Calculated properties

According to r2SCAN molecular dynamics, one impact of a neutral 25 eV Ar atom on Si(111):CH3 (1 ML, atop every top Si) (incident along the normal, on a line that passes 1.03 Å from H 2.3 Å above the top and 1.30 Å from H 2.3 Å above the top, slab at 0 K, depths below the host's highest atom, negative above it) (remark: one trajectory, not a mean) has a projectile–nearest-atom separation at 1.2 fs of 2.96 Å, a projectile–nearest-atom separation at 7.1 fs of 2.37 Å, a projectile–nearest-atom separation at 13.1 fs of 1.90 Å, a projectile–nearest-atom separation at 19.4 fs of 1.70 Å, a projectile–nearest-atom separation at 26.2 fs of 1.67 Å and a projectile–nearest-atom separation at 33.6 fs of 2.05 Å. At the ωB97M-V/SMD//B3LYP-D4 level, the reaction of the SiGe model cluster SiH(GeH3)2-GeH3 with HF2⁻ and NH4⁺ in water that breaks the Si–Ge bond (3 further explicit waters, etchant at 1 mol/L, its parts already together, associative path) (remark: this method missed its lab check; ωB97M-V's barriers for Ge and SiGe are far above those from measured etch rates) shows a contribution of the gas-phase electronic energy to Δ‡G at T = 25 °C of 72.2 kJ/mol, an implicit solvation term in ΔG‡ (25 °C) of -25.6 kJ/mol, a zero-point correction to the Gibbs free energy barrier at 25 °C of -4.2 kJ/mol, a thermal enthalpy term ΔH‡_therm of the Gibbs energy of activation at 25 °C of 0.6 kJ/mol and a −TΔS‡ at 25 °C of 52.9 kJ/mol. According to r2SCAN+rVV10 on rev-vdW-DF2 geometries, an ordered monolayer of the carboxylic acid C12H24O2 (R-COOH → RCOO* + ½ H2, R = undecyl) on (110) face of bare tantalum (4.35 molecules per nm², 1 per cell) (remark: this kind of calculation missed its lab check; such changes were mostly too negative; a carboxylate has bent over, and binds through its carbon too) has a work function difference (coated minus uncoated) of -1.71 eV. At the r2SCAN+rVV10 level, a neutral N atom on Si's site in clean Si(111)-2x2, adatom model (1.54 nm² cell) (remark: this method missed its lab check; includes a rearrangement of the surface) shows a ΔE_seg(6→adatom), negative = favourable of -0.52 eV, a segregation energy L6 → L1 (under adatom), negative = favourable of -1.19 eV, a segregation energy from layer 6 to a threefold site in the outermost layer, negative if favored of -2.12 eV, a ΔE_seg(L6→L2), negative for favourable segregation of -1.32 eV and an E_seg (layer 6 → layer 3), negative if favorable of -0.93 eV. According to r2SCAN+rVV10, the ligand transfer F* + B(NMe2)3 → NMe2* + BF(NMe2)2, which hands NMe2 to a top Ga atom (originally bonded to 3 F and 2 O) on fluorinated β-Ga2O3(010), with 11.6 F per nm² (1.37 nm² cell) (remark: not checked against measurements; the surface is metastable, as it has a lower form) has an energy of the most strongly bound state found relative to the separated reactants of -2.27 eV and an E(separated products) − E(most strongly bound state found) of 1.12 eV. According to r2SCAN, an ordered alloy with boron at a site fraction x = 1/16 on the germanium sublattice of germanium (Ge) in Fd-3m (neutral Ge15B cell of symmetry F-43m, in shear on (111) along [11-2], other stresses relaxed) has a Ge–Ge distance for the most elongated Ge–Ge neighbor pair under 35% shear strain of 2.703 Å. At the r2SCAN+rVV10 level, the etch step HF(g) → F (on 1 Al) + H (on 1 O), with the surface's O-Al and O-Al parted (HF splitting its H-F bond, starting over Al and O) on a-Al2O3 (7.2 F/nm²) (1.11 nm² cell) (remark: one patch of a glass that a learned potential made; the surface is metastable, as it has a lower form) shows a ΔZPE‡ (relative to the adsorbed state) of -0.05 eV, a ΔZPE (separated reactants → TS) of 0.03 eV, a ΔZPE_ads (before reaction) of 0.08 eV and a vibrational zero-point correction to the product energy with respect to the infinitely separated reactants of 0.09 eV. At the PBEsol on HSE06 geometries level, the (Si_{Hf} + Nb_{Hf}) complex in baddeleyite-type hafnium dioxide (charge 0, spin 1/2, about C1 symmetry, nucleus: Nb with 7 O at 2.01 to 2.27 Å, part of the defect and with the most spin) shows a local spin population from Voronoi analysis of 0.665 electrons. According to rev-vdW-DF2, the band of the twist of CH2 bonded to C and N (mixed with the twist of CH2 bonded to two C; rock of CH2 bonded to C and N; the lower in wavenumber of 2 such; one mode per cell) at the reacting site after the step O-H* + SiMe3(NC4H8) → O-SiMe2(NC4H8)* + CH4 on amorphous SiO2 with 4.1 OH/nm² (1.5 nm² cell) (remark: not checked against measurements; one small patch, and a learned potential made the glass; the product may have lower forms) has an IR intensity per cell from the dynamic dipole normal to the surface of 2.1 km/mol. At the r2SCAN+rVV10 level, the band of the rock of CH3 bonded to N (mixed with the antisymmetric N-C stretch of CH3 bonded to N; the 2nd highest in wavenumber of 3 such; 10 modes per cell) at the reacting site after the step Hf(NMe2)4 → Hf(NMe2)3* + NMe2* on bare GaN(10-10) (1.0 nm² cell) (remark: not checked against measurements; the product may have lower forms) shows an IR intensity per cell from the dynamic dipole normal to the surface of 14 km/mol. According to PBEsol on HSE06 geometries, the point defect Au_{Si} in 4H-carborundum in P63mc (4H polytype, charge -2, spin 1/2, on the hexagonal site of Si, about Cs symmetry, nucleus: C with 3 Si at 1.81 to 1.84 Å and 1 Au at 2.14 Å, 2.14 Å from the atom with the most spin, mean of 2 alike) has a carbon-13 contact hyperfine coupling of 18.1 MHz, a b(¹³C) (where A∥ = a + 2b) of 19.8 MHz and a local spin population from Voronoi analysis of 0.206 electrons. According to rev-vdW-DF2, SiBr3CH3* → SiBr2CH3* + Br* on the Si/Ti-terminated C54-TiSi2(131) surface (lattice parameters a < b < c) has a d(Si–Br) at the transition state for the bond being cleaved of 2.51 Å, a TS imaginary mode frequency with a frozen slab (absolute value) of 43 cm⁻¹, a total net Bader charge of the adsorbed species in the TS geometry of -0.48 e and an E_ZPE(TS) − E_ZPE(IS) of -0.03 eV. At the PBEsol ΔSCF on r2SCAN+rVV10 geometries level, a surface Zn atom (bonded to 3 O, and to N of the adsorbate; 1.2 Å below the adsorbate-free surface's top heavy atom) beside intact adsorbed NH3 on hydroxylated wurtzite ZnO(0001) (5.6 bridging OH/nm²) (coverage 0.92 per nm²) (remark: the slab has an unscreened polarization field; the slab's own field lowers the top's lines by roughly 0.2 eV against the substrate's; a bond of the surface opens) shows an EB(Zn 2p3/2) − EB(substrate Zn 2p3/2) of 0.39 eV. According to HSE06, W on In's site next to a vacancy of In in bixbyite In2O3 in Ia-3 (charge +1, spin 1/2, on the In site with 6 O at a mean 2.18 Å and the In site with 6 O at a mean 2.19 Å, about C1 symmetry, nucleus: In with 6 O at 2.13 to 2.22 Å, 4.15 Å from the atom with the most spin) (remark: this charge is never the stable one; the isotropic part lacks core polarization) has a Fermi contact hyperfine parameter a of ¹¹⁵In of -17.6 MHz and an anisotropic ¹¹⁵In hyperfine interaction constant b (A∥ = a + 2b) of 0.71 MHz. According to harmonic transition-state theory on r2SCAN+rVV10//rev-vdW-DF2, the reaction H2O* → OH* + H* on Rh(211) precovered with 2.8 CH2CHCH2 per nm² (1.07 nm² cell) (remark: the same calculation in rev-vdW-DF2 missed its lab check on clean surfaces' barriers; the slab's lower magnetic state isn't used) has a log₁₀ of the forward rate constant kf (s⁻¹) at 200 °C of 6.0, a log₁₀ of the forward rate constant kf (s⁻¹) at 300 °C of 7.1, a log₁₀ of the forward rate constant kf (s⁻¹) at 400 °C of 7.9 and a log10 of the site-normalized backward rate constant in s⁻¹ at unit coverages, 300 °C of 4.4. At the r2SCAN level, an O atom (bonded to 1 In, 1 Ga and 1 Zn; 3.78 Å from the defect) at an O vacancy (charge 0; the missing O was bonded to 1 In, 1 Ga and 1 Zn; nearest metals Zn at 1.6 Å, Ga at 1.6 Å, In at 2.2 Å, Ga at 3.2 Å and Ga at 3.7 Å) in In-Ga-Zn oxide (amorphous, 3:2:1 metal atomic ratio) (remark: not checked against measurements; a learned potential made the glass; with the core hole its sign may differ) shows an initial-state O 1s core-level shift (CLS) from the mean O binding energy in the defect-free film of 0.19 eV and a defect-induced initial-state shift in the O 1s binding energy of the same atom of -0.21 eV. At the ωB97M-V//ωB97X-D3(BJ) level, the reaction Ru(PF3)5⁺(g) → Ru(PF3)4(g) + PF3⁺(g) (remark: not checked against measurements) shows a dissociation energy at 0 K of 5.47 eV. At the LAK with a full core hole on r2SCAN geometries level, an O atom (of a hydroxyl; neighbours Ga at 1.93 Å (which has 4 O), Ga at 2.17 Å (5 O); H at 0.971 Å; 0.97 Å from the defect) at interstitial H (charge +1; as a hydroxyl; nearest metals Ga at 2.4 Å, Ga at 2.7 Å, Ga at 2.7 Å, Ga at 3.4 Å and In at 3.5 Å) in In-Ga-Zn oxide (amorphous, 2:3:1 metal atomic ratio) (remark: such values missed their lab check; a learned potential made the glass) shows an O K-edge absorption onset shift relative to the same atom without the defect of 1.40 eV and an O K-edge XAS centroid shift vs. the same atom in the defect-free structure of 0.66 eV. At the optB88-vdW//rev-vdW-DF2 level, the reaction Si2H6* → 2 SiH3* on Si-terminated tetragonal MoSi2(112) precovered with 3.6 (Cp) per nm² (1.65 nm² cell) (remark: the same calculation in rev-vdW-DF2 missed its lab check on clean surfaces' barriers; the layer rearranges into a higher form than its reference, and a lower one may exist; the barrier may be too high, as the path starts above the reactants' lowest state; the search may have missed a lower arrangement of the layer) shows a reverse activation energy relative to the separately adsorbed products of 1.68 eV. According to HSE06 on r2SCAN geometries, a Zn atom (bonded to 4 O at 1.89 to 2.06 Å) in In-Ga-Zn oxide (amorphous, 1:3:6 metal atomic ratio) (defect-free, quenched sample 6) (remark: such values missed their lab check; a learned potential made the glass) has a C_Q(⁶⁷Zn) of 30.7 MHz. According to harmonic transition-state theory on r2SCAN+rVV10//rev-vdW-DF2, the reaction Al(N(CH3)2)2(dmap)* → Al(N(CH3)2)(dmap)* + N(CH3)2* on Al-terminated Ni2Al3(10-11) (dmap: 1-dimethylamino-2-propoxide) (remark: the same calculation in rev-vdW-DF2 missed its lab check on barriers; the barrier may be far too high, as the path may not begin at the reactant's lowest pose) has a log₁₀ of the forward rate constant kf (s⁻¹) at 200 °C of 1.1, a log₁₀ of the forward rate constant kf (s⁻¹) at 300 °C of 3.1, a log₁₀ of the forward rate constant kf (s⁻¹) at 400 °C of 4.5, a log10 of the site-normalized backward rate constant in s⁻¹ at unit coverages, 300 °C of -0.9 and a log10 of the reactive sticking probability at 300 °C of 0.0. At the r2SCAN+rVV10 level, RuCp2 adsorbed on bare anatase TiO2(001) (coverage 0.78 per nm², intact) (remark: the real surface's reconstruction is left out; the surface is metastable, as it has a lower form; a bond of the surface opens) shows a net QTAIM charge of the adsorbate of 0.12 e and an adsorption-induced change in vacuum level, ΔE_vac of -0.48 eV. At the optB88-vdW//rev-vdW-DF2 level, AlH(CH3)2* → AlH(CH3)* + CH3* on Al-terminated Al3Ti(110) with 17.1 preadsorbed Al atoms/nm² (1.4 nm² cell) (remark: the same calculation in rev-vdW-DF2 missed its lab check on clean surfaces' barriers; the barrier may be too high, as the path starts above the reactants' lowest state; the clean surface's value is doubtful) shows a transition-state destabilisation relative to the clean surface, both energies referenced to the gas (positive = less stable) of 0.66 eV. According to r2SCAN, an In atom (bonded to 5 O; 3.17 Å from the defect) at an O vacancy (charge 0; the missing O was bonded to 1 In and 2 Ga; nearest metals Ga at 1.5 Å, In at 1.9 Å, Ga at 2.4 Å, In at 3.2 Å and Ga at 3.6 Å) in amorphous indium gallium oxide with an atomic In:Ga ratio of 1:2 (remark: not checked against measurements; a learned potential made the glass; with the core hole its sign may differ) has an initial-state In 1s core-level shift (CLS) from the mean In binding energy in the defect-free film of 0.52 eV and a defect-induced initial-state shift in the In 1s binding energy of the same atom of -0.01 eV. At the HSE06 on r2SCAN+rVV10 geometries level, an SnS-type monolayer of SnSiTe2 (Si and Te above, Sn and Te below) (in a form with no polar shift, on the polar form's lattice) (remark: not checked against measurements) shows a relative energy (polar phase set to zero) of 269.83 meV per 4-atom cell. According to HSE06 on r2SCAN geometries, an O atom (bonded to 1 Ga and 2 Zn; 3.26 Å from the defect) at an O vacancy with one H 2.4 Å away (charge -1; as H on metal; the missing O was bonded to 2 Ga and 1 Zn; the metals nearest to the vacant site are Ga at 1.5 Å, Zn at 1.7 Å, Ga at 2.1 Å, Ga at 2.6 Å and Ga at 2.9 Å) in amorphous gallium zinc oxide with an atomic Ga:Zn ratio of 5:1 (remark: such values missed their lab check; a learned potential made the glass; metals trap two of the electrons) has a ¹⁷O quadrupole coupling C_Q (eQV_zz/h) of 5.21 MHz. According to ωB97M-V/SMD//B3LYP-D4 with 12 explicit outer waters, [GeF(H2O)2]⁺(aq) (trigonal pyramidal, singlet) has a total outer-water charge (IAO) of 0.42 e. At the PBEsol level, P21/c ZrO2 with 6.25% of the cations replaced by Sn (clamped to the polar phase's (111) plane at 0% biaxial strain, in its own lowest orientation, one quasi-random Zr30Sn2O64 cell) (remark: not checked against measurements; the monoclinic phase is strongly distorted) shows a pseudocubic lattice parameter, shortest axis of 5.080 Å, an intermediate pseudocubic lattice constant of 5.185 Å and a largest pseudocubic lattice parameter of 5.404 Å. At the r2SCAN+rVV10 level, Sr-substituted polar orthorhombic Hf0.5Zr0.5O2 with Sr on 3.12% of cation sites and 1.56% of the O sites vacant to compensate it (clamped to the polar phase's (001) plane at -3% biaxial strain, in its own lowest orientation, one quasi-random Zr16Hf15SrO63 cell) shows a Bader charge of Sr (average) of 1.59 e, a Bader charge of Hf (average) of 2.72 e, a Bader charge of Zr (average) of 2.68 e and a Bader charge of O (average) of -1.35 e. At the r2SCAN ΔSCF level, a metal with a share of the trapped electrons at an O vacancy holding one H (charge -1; with two electrons trapped on metals) in In-Ga-Zn oxide (amorphous, 1:1:4 metal atomic ratio) (remark: not checked against measurements; a learned potential made the glass; without the cell's charged background, about 0.2 eV higher per unit of positive charge; most sites may ionize in a larger cell; some sites include a lasting rearrangement of the glass; most sites are probably less stable than at charge +1) shows an average In 3d chemical shift at 15 indium sites from the mean indium binding energy in the defect-free film of -0.51 eV, an In 3d binding energy minus its mean value in the defect-free film (minimum over 15 In sites) of -0.98 eV, an In 3d binding energy minus its mean over In atoms in the defect-free film, highest of 15 sites where the atom in question is In of -0.01 eV, an average In 3d binding energy shift of the 5 In atoms coordinated by 3 O, with respect to the In average in the defect-free film of -0.50 eV, an average In 3d binding energy shift of the 7 In atoms coordinated by 4 O, with respect to the In average in the defect-free film of -0.57 eV and an average Zn 2p chemical shift at 14 zinc sites from the mean zinc binding energy in the defect-free film of 0.02 eV. At the r2SCAN level, the point defect Ag_{Si} in trimolybdenum silicide (Mo3Si) in Pm-3n (remark: not checked against measurements) shows a dissolution energy of Ag with elemental bulk Ag and Si as reference states of 2.81 eV. According to CCSD(T)//ωB97X-D3(BJ), gaseous As(OEt)3 (name: triethoxyarsine) (remark: not checked against measurements) has an adiabatic ionisation potential (AIP) of 8.75 eV.